crystal & space group & theory & result \\
\hline
Sr3C3H2 & Cmcm & r2SCAN meta-GGA & electron density-of-states effective mass 1.1 m_0; N_c at 300 K 2.8e+19 cm⁻³; energy offset of the second conduction band from the first 0.48 eV; hole eff. mass 2.6 m_0; hole DOS effective mass 4.3 m_0; valence band effective density of states N_v at 300 K 2.2e+20 cm⁻³ \\
Na3NdTb2S6 & C2/m & r2SCAN meta-GGA & electron density-of-states effective mass 1.4 m_0; N_c at 300 K 4e+19 cm⁻³; energy offset of the second conduction band from the first 0.39 eV; hole eff. mass 1.3 m_0; hole DOS effective mass 2.9 m_0; valence band effective density of states N_v at 300 K 1.2e+20 cm⁻³ \\
K4HBrCl2 & P2/m & r2SCAN+rVV10 & electron density-of-states effective mass 1.1 m_0; N_c at 300 K 2.8e+19 cm⁻³; energy offset of the second conduction band from the first 0.76 eV; hole eff. mass 7.1 m_0; hole DOS effective mass 9.3 m_0; valence band effective density of states N_v at 300 K 7.1e+20 cm⁻³ \\
RbLiLaBr5 & C2/c & r2SCAN+rVV10 & electron density-of-states effective mass 40 m_0; N_c at 300 K 6.4e+21 cm⁻³; energy offset of the second conduction band from the first 0.00 eV; hole eff. mass 6.3 m_0; hole DOS effective mass 7.6 m_0; valence band effective density of states N_v at 300 K 5.3e+20 cm⁻³ \\
BaLa7Mg5Nb3O24 & Cm & r2SCAN meta-GGA & electron density-of-states effective mass 5.5 m_0; N_c at 300 K 3.3e+20 cm⁻³; energy offset of the second conduction band from the first 0.04 eV; hole eff. mass 2.2 m_0; hole DOS effective mass 3.5 m_0; valence band effective density of states N_v at 300 K 1.6e+20 cm⁻³ \\
LaSBr & P21/c & r2SCAN+rVV10 & electron density-of-states effective mass 2.5 m_0; N_c at 300 K 9.9e+19 cm⁻³; energy offset of the second conduction band from the first 0.18 eV; hole eff. mass 1.3 m_0; hole DOS effective mass 5.4 m_0; valence band effective density of states N_v at 300 K 3.1e+20 cm⁻³ \\
Ca2YAgSe4 (calcium yttrium silver selenide) & P2/m & r2SCAN+rVV10 & electron density-of-states effective mass 0.93 m_0; N_c at 300 K 2.2e+19 cm⁻³; energy offset of the second conduction band from the first 1.47 eV; hole eff. mass 0.68 m_0; hole DOS effective mass 1.1 m_0; valence band effective density of states N_v at 300 K 2.7e+19 cm⁻³ \\
Li2Ag4P6O18·2H2O & P-1 & r2SCAN meta-GGA & electron density-of-states effective mass 0.59 m_0; N_c at 300 K 1.1e+19 cm⁻³; energy offset of the second conduction band from the first 1.78 eV; hole eff. mass 14 m_0; hole DOS effective mass 11 m_0; valence band effective density of states N_v at 300 K 9.2e+20 cm⁻³ \\
TlHgPS4 & P21/m & r2SCAN+rVV10 & electron density-of-states effective mass 0.76 m_0; N_c at 300 K 1.7e+19 cm⁻³; energy offset of the second conduction band from the first 0.64 eV; hole eff. mass 1.5 m_0; hole DOS effective mass 3.8 m_0; valence band effective density of states N_v at 300 K 1.9e+20 cm⁻³ \\
DyYGeCl2 & P3m1 & r2SCAN+rVV10 & electron density-of-states effective mass 1.0 m_0; N_c at 300 K 2.6e+19 cm⁻³; energy offset of the second conduction band from the first 2.37 eV; hole eff. mass 0.99 m_0; hole DOS effective mass 2.4 m_0; valence band effective density of states N_v at 300 K 9.1e+19 cm⁻³ \\
Ag2SnTe2Se & Cmc21 & r2SCAN+rVV10 & electron density-of-states effective mass 0.065 m_0; N_c at 300 K 4.2e+17 cm⁻³; energy offset of the second conduction band from the first 0.71 eV; hole eff. mass 1.2 m_0; hole DOS effective mass 2.1 m_0; valence band effective density of states N_v at 300 K 7.5e+19 cm⁻³ \\
PbZnNiO4 (lead zinc nickel oxide) & Imma & r2SCAN+U & electron density-of-states effective mass 0.25 m_0; N_c at 300 K 3.1e+18 cm⁻³; E(next same-spin CB) − E(lowest CB) 1.96 eV; hole eff. mass 2.2 m_0; hole DOS effective mass 5.8 m_0; valence band effective density of states N_v at 300 K 3.5e+20 cm⁻³ \\
Na5BiTe4 (sodium bismuth telluride) & Immm & r2SCAN+rVV10 & electron density-of-states effective mass 0.89 m_0; N_c at 300 K 2.1e+19 cm⁻³; energy offset of the second conduction band from the first 0.81 eV; hole eff. mass 0.40 m_0; hole DOS effective mass 1.6 m_0; valence band effective density of states N_v at 300 K 5e+19 cm⁻³ \\
FeCl3 (iron(III) chloride) & P312 & r2SCAN+U+rVV10 & electron density-of-states effective mass 20 m_0; N_c at 300 K 2.3e+21 cm⁻³; E(next same-spin CB) − E(lowest CB) 0.00 eV; hole eff. mass 5.4 m_0; hole DOS effective mass 9.4 m_0; valence band effective density of states N_v at 300 K 7.2e+20 cm⁻³ \\
C10H24GaN3 & P-1 & r2SCAN+rVV10 & electron density-of-states effective mass 1.8 m_0; N_c at 300 K 5.8e+19 cm⁻³; energy offset of the second conduction band from the first 0.22 eV; hole eff. mass 16 m_0; hole DOS effective mass 10 m_0; valence band effective density of states N_v at 300 K 8.1e+20 cm⁻³ \\
KYVCl6 & P-31c & r2SCAN+U+rVV10 & electron density-of-states effective mass 11 m_0; N_c at 300 K 8.6e+20 cm⁻³; E(next same-spin CB) − E(lowest CB) 0.00 eV; energy of the opposite-spin conduction band minimum above the CBM 0.02 eV; hole eff. mass 45 m_0; hole DOS effective mass 22 m_0 \\
Rb2K5O2I3 & I4/mmm & r2SCAN+rVV10 & electron density-of-states effective mass 0.35 m_0; N_c at 300 K 5.3e+18 cm⁻³; energy offset of the second conduction band from the first 0.60 eV; hole eff. mass 2.2 m_0; hole DOS effective mass 5.3 m_0; valence band effective density of states N_v at 300 K 3.1e+20 cm⁻³ \\
TlSCN (thallium(I) thiocyanate) & Pbcm & r2SCAN meta-GGA & electron density-of-states effective mass 0.78 m_0; N_c at 300 K 1.7e+19 cm⁻³; energy offset of the second conduction band from the first 0.00 eV; hole eff. mass 0.72 m_0; hole DOS effective mass 0.72 m_0; valence band effective density of states N_v at 300 K 1.5e+19 cm⁻³ \\
Rb4CaCl6 (rubidium calcium chloride) & R-3c & r2SCAN+rVV10 & electron density-of-states effective mass 0.45 m_0; N_c at 300 K 7.6e+18 cm⁻³; energy offset of the second conduction band from the first 1.04 eV; hole eff. mass 21 m_0; hole DOS effective mass 21 m_0; valence band effective density of states N_v at 300 K 2.4e+21 cm⁻³ \\
Ca11Mn2N10 (calcium manganese nitride) & Cm & r2SCAN meta-GGA & electron density-of-states effective mass 2.8 m_0; N_c at 300 K 1.1e+20 cm⁻³; E(next same-spin CB) − E(lowest CB) 0.08 eV; energy of the opposite-spin conduction band minimum above the CBM 0.59 eV; hole eff. mass 5.2 m_0; hole DOS effective mass 2.8 m_0 \\
YP7 (yttrium phosphide) & P21/c & r2SCAN meta-GGA & electron density-of-states effective mass 2.2 m_0; N_c at 300 K 8.4e+19 cm⁻³; energy offset of the second conduction band from the first 0.00 eV; hole eff. mass 0.83 m_0; hole DOS effective mass 2.1 m_0; valence band effective density of states N_v at 300 K 7.7e+19 cm⁻³ \\
Sr2PdO3 (strontium palladium oxide) & Immm & r2SCAN meta-GGA & electron density-of-states effective mass 2.1 m_0; N_c at 300 K 7.4e+19 cm⁻³; energy offset of the second conduction band from the first 2.88 eV; hole eff. mass 1.8 m_0; hole DOS effective mass 6.4 m_0; valence band effective density of states N_v at 300 K 4.1e+20 cm⁻³ \\
NaP3O8 & C2/m & r2SCAN meta-GGA & electron density-of-states effective mass 0.84 m_0; N_c at 300 K 1.9e+19 cm⁻³; energy offset of the second conduction band from the first 1.74 eV; hole eff. mass 1.7 m_0; hole DOS effective mass 2.4 m_0; valence band effective density of states N_v at 300 K 9.2e+19 cm⁻³ \\
Sr3HoRhO6 & R-3c & r2SCAN meta-GGA & electron density-of-states effective mass 14 m_0; N_c at 300 K 1.3e+21 cm⁻³; energy offset of the second conduction band from the first 0.00 eV; hole eff. mass 5.1 m_0; hole DOS effective mass 10 m_0; valence band effective density of states N_v at 300 K 8.3e+20 cm⁻³ \\
Li2PbMgCl6 (lithium lead magnesium chloride) & R3 & r2SCAN meta-GGA & electron density-of-states effective mass 1.3 m_0; N_c at 300 K 3.5e+19 cm⁻³; energy offset of the second conduction band from the first 0.76 eV; hole eff. mass 4.4 m_0; hole DOS effective mass 14 m_0; valence band effective density of states N_v at 300 K 1.3e+21 cm⁻³ \\
Cs4Hg3Cl10 & I4/mmm & r2SCAN+rVV10 & electron density-of-states effective mass 0.44 m_0; N_c at 300 K 7.2e+18 cm⁻³; energy offset of the second conduction band from the first 1.01 eV; hole eff. mass 0.73 m_0; hole DOS effective mass 1.1 m_0; valence band effective density of states N_v at 300 K 3e+19 cm⁻³ \\
beta-K2SO4-type barium orthosilicate & - & r2SCAN meta-GGA & electron density-of-states effective mass 0.74 m_0; N_c at 300 K 1.6e+19 cm⁻³; energy offset of the second conduction band from the first 0.17 eV; hole eff. mass 3.9 m_0; hole DOS effective mass 9.4 m_0; valence band effective density of states N_v at 300 K 7.2e+20 cm⁻³ \\
Li2WO3(TeO3) & P21/c & r2SCAN meta-GGA & electron density-of-states effective mass 7.2 m_0; N_c at 300 K 4.9e+20 cm⁻³; energy offset of the second conduction band from the first 0.00 eV; hole eff. mass 1.9 m_0; hole DOS effective mass 2.0 m_0; valence band effective density of states N_v at 300 K 6.9e+19 cm⁻³ \\
NaCeTiO4 (sodium cerium titanium oxide) & P4/nmm & r2SCAN+U & electron density-of-states effective mass 2.2 m_0; N_c at 300 K 8e+19 cm⁻³; E(next same-spin CB) − E(lowest CB) 0.00 eV; energy of the opposite-spin conduction band minimum above the CBM 0.02 eV; hole eff. mass 4.0 m_0; hole DOS effective mass 2.7 m_0 \\
Li2NpTe3 (lithium neptunium telluride) & C2/m & r2SCAN+rVV10 & electron density-of-states effective mass 8.0 m_0; N_c at 300 K 5.7e+20 cm⁻³; E(next same-spin CB) − E(lowest CB) 0.01 eV; hole eff. mass 1.4 m_0; hole DOS effective mass 2.5 m_0; valence band effective density of states N_v at 300 K 9.8e+19 cm⁻³ \\
GaSeS & P1 & r2SCAN+rVV10 & electron density-of-states effective mass 0.77 m_0; N_c at 300 K 1.7e+19 cm⁻³; energy offset of the second conduction band from the first 0.71 eV; hole eff. mass 1.7 m_0; hole DOS effective mass 3.8 m_0; valence band effective density of states N_v at 300 K 1.8e+20 cm⁻³ \\
Ba2GaSbS5 & Pnma & r2SCAN+rVV10 & electron density-of-states effective mass 1.5 m_0; N_c at 300 K 4.6e+19 cm⁻³; energy offset of the second conduction band from the first 0.00 eV; hole eff. mass 1.7 m_0; hole DOS effective mass 6.8 m_0; valence band effective density of states N_v at 300 K 4.4e+20 cm⁻³ \\